First-principles data

We ran r2SCAN+D3(BJ)-ATM on SrAc2S2H4 in I4/mmm, tetragonal and found that its average electron effective mass is 0.83 m0.
We ran DFT (PBEsol) on FrScO2 in I-42d, tetragonal and found that its average electron effective mass is 0.31 m0.
We ran TM on Ca3SnSe4 in Cmmm, orthorhombic (remark: doubtful) and found that its average electron effective mass is 0.43 m0.
We ran r2SCAN+D3(BJ) on WTeCl4 in P-1, triclinic (remark: doubtful) and found that its average electron effective mass is 2.50 m0.
When Cd6Hg2Se5Te3 in P3m1, trigonal is calculated with MGGAC, the average electron effective mass is 0.13 m0.
When Ga4AlSb4As in Imm2, orthorhombic is calculated with HSE06 hybrid DFT (remark: doubtful), the average electron effective mass is 0.15 m0.
When HgZn2SeTe2 in P3m1 is calculated with TASK, the average electron effective mass is 0.10 m0.
When Li2ReBr4Cl2 in P-1, triclinic is calculated with rVV10 (remark: not the ground state; doubtful), the average electron effective mass is 1.87 m0.
When BaHfAs2O8 in C2/m, monoclinic is calculated with r2SCAN+D3(BJ) (remark: doubtful), the average electron effective mass is 0.50 m0.
When Cd2Zn3S3Te2 in Cm, monoclinic is calculated with r2SCAN meta-GGA, the average electron effective mass is 0.14 m0.
When Sn2HfSiO8 in Cmmm, orthorhombic is calculated with r2SCAN meta-GGA, the average electron effective mass is 0.32 m0.
We ran DFT (PBEsol) on CaLa2ZrO6 in R3 and found that its average electron effective mass is 1.04 m0.
We ran r2SCAN meta-GGA on InGa3Al2P6 in Pmm2, orthorhombic (remark: doubtful) and found that its average electron effective mass is 0.31 m0.
We ran HLE16 on Mg2AgGaS4 in I-42m and found that its average electron effective mass is 0.38 m0.
When Cs2InGaSe4 in C2, monoclinic is calculated with HSE06 hybrid DFT, the average electron effective mass is 0.29 m0.
When MgGeN2O8 in C2/m, monoclinic is calculated with MVS, the average electron effective mass is 0.51 m0.
When CsBeAs in C2/m, monoclinic is calculated with DFT (PBEsol), the average electron effective mass is 0.64 m0.
When LiH4WNS4 in I-4, tetragonal is calculated with SCAN+rVV10, the average electron effective mass is 0.88 m0.
When Sr2Lu2Cu2SeS5 in Cm is calculated with r2SCAN meta-GGA, the average electron effective mass is 0.57 m0.
When Ga5P2As2Sb in I-4m2, tetragonal is calculated with DFT-LDA, the average electron effective mass is 0.03 m0.
When RbScO2 in R-3m, rhombohedral is calculated with DFT (PBEsol), the average electron effective mass is 0.60 m0.
When Ca3NbVO8 in Cm, monoclinic is calculated with vdW-DF-C09 (remark: doubtful), the average electron effective mass is 3.38 m0.
When K3PbSe3 in C2/m, monoclinic is calculated with WC, the average electron effective mass is 0.30 m0.
We ran TASK on ordered AlTe0.75S0.25 in Cm, monoclinic and found that its average electron effective mass is 0.54 m0.
When Rb5NaO2Te in P4/mmm, tetragonal is calculated with mBEEF, the average electron effective mass is 0.47 m0.
When Ba3Zn3SbAs2H3 in R3, rhombohedral is calculated with r2SCAN+SOC, the average electron effective mass is 0.19 m0.
We ran DFT (PBEsol) on InRhF6 in R-3, rhombohedral and found that its average electron effective mass is 2.29 m0.
When AsScSeTe2 in R-3m, rhombohedral is calculated with optPBE-vdW, the average electron effective mass is 0.09 m0.
We ran r2SCAN meta-GGA on SrZnCdF6 in P312, trigonal and found that its average electron effective mass is 0.55 m0.
When Ag2HgZrS2TeSe in P1 is calculated with DFT (PBEsol) (remark: doubtful), the average electron effective mass is 0.72 m0.
When ordered In0.2Al0.8N in I-4m2, tetragonal is calculated with r2SCAN meta-GGA, the average electron effective mass is 0.31 m0.
When GeSi3C3Sn in Cm, monoclinic is calculated with HSEsol, the average electron effective mass is 0.22 m0.